DFT results

We ran PBEsol on RuCo5Cu2 (space group P-6m2, no. 187) and found that its a-axis lattice constant is 2.507 angstrom, its c-axis lattice parameter is 16.33 angstrom, its density is 9.770 g cm⁻³ and its mean nearest-neighbor separation is 2.447 angstrom.
We ran PET-OMat-S (machine-learned potential) on HfIr (space group P4/mmm, no. 123) and found that its bulk modulus K is 203 GPa.
When Mg2SnSe4 (space group I-42m) is calculated with SG4 (remark: without LO-TO splitting), the highest optical phonon frequency at Γ is 276 cm^-1.
We ran r2SCAN on Ag4Zn2TiGeS8 (space group C2, no. 5) (using the Ag4Zn2TiGeSe8 cell parameters) and found that its mean nearest-neighbor separation is 2.417 angstrom and its average S-site bond length (4 nearest neighbors) is 2.544 angstrom.
When Hg2Zn5S7 (space group R3m) is calculated with r2SCAN, the calculated minimum direct band gap is 0.750 eV.
We ran HSE06 on Sr2CoGe (space group R3m, no. 160) (-2% [0001] uniaxial strain) and found that its calculated energy gap is 0.00 eV.
We ran PBEsol on Au4Li3 (space group Immm, no. 71) and found that its volume per atom is 15.2 Å³/atom.
When L12 Fe3Ge is calculated with HSE06, the calculated energy gap is 0.00 eV.
We ran N12 on La2C2As4ClF (space group Pm, no. 6) and found that its volume per atom is 24.6 Å³/atom.
We ran GW (G0W0 from r2SCAN) on Pb3Y2MoO9 (space group P-3m1, no. 164) and found that its calculated energy gap is 2.86 eV.
When Hf3NiC (space group Cmcm, no. 63) is calculated with PBEsol, the volume per atom is 15.7 Å³/atom.
We ran r2SCAN on CdHg5S2Se4 (space group P1, no. 1) and found that its a-axis lattice constant is 7.461 angstrom, its b is 7.465 angstrom, its c-axis lattice parameter is 7.472 angstrom, its density is 7.303 g cm⁻³ and its mean nearest-neighbor separation is 2.603 angstrom.